crystal; space group; system; functional; remark; result
ordered Mg0.4Cd0.6Se; Cm, monoclinic; arsenic at the selenium position (As_Se) (site 1 of 5), 1 in every 15 substituted; DFT-PBEsol; doubtful; substitution energy 2.4 eV
Sr2ZrSnO6; P21/c, monoclinic; (010) facet, 11.5-Å-thick slab; hybrid DFT (HSE06); -; ionization potential 6.9 eV
La2AuGe; P4/mmm, tetragonal; (110) facet, 10.3-Å-thick slab; hybrid DFT (HSE06); -; calculated VBM–CBM gap 0.0 eV
Ge2PtSe2Te2; C2/m, monoclinic; 2D sheet, layer number N = 1; r2SCAN+D3(BJ); -; E_form -0.2 eV atom⁻¹